Calculated properties

crystal; space group; system; theory; γ_surf [J/m2]
gamma-CuI; F-43m; (211) surface; r²SCAN; 0.17